{"formula": "monolayer AgInP2Se6 in the CuInP2S6 structure", "case": "relaxed from polar initial geometry, dipole pointing downward", "xc": "r2SCAN+rVV10", "remark": "not checked against measurements; it has no polar well", "thickness t between the top and bottom planes of atoms [angstrom]": 3.53, "electrostatic potential step ΔV (upper minus lower vacuum) [V]": -0.001}